First-principles data

Formula	Space group	Method	m$_{e}$* [m₀]
strontium manganese fluoride (SrMnF$_{4}$)	I4$_{1}$/a	r2SCAN+U	0.55
AgTaS3	Pnma	r²SCAN	1.60
Li3V2(HPO4)2(PO4)2	P1	r2SCAN+U	8.10
CsCa(NO$_{2}$)$_{3}$	R3	r²SCAN	6.50
Li3TaSeS3	R3m	r2SCAN+rVV10	1.80
Ac$_{4}$O$_{4}$Se$_{3}$	Amm2	r²SCAN	0.32
AlIn2KCl6	#164	r2SCAN+rVV10	0.88
AmPO$_{4}$ monazite	-	r²SCAN	20.00
RbHgAlF6	P312	r²SCAN	0.89
BaAgB$_{3}$S$_{6}$	Cc	r²SCAN	2.60
K2AgGaF6	Fm-3m	r²SCAN	0.50
C$_{16}$H$_{11}$N$_{4}$O$_{3}$Re	P$\bar{1}$	r2SCAN+rVV10	12.00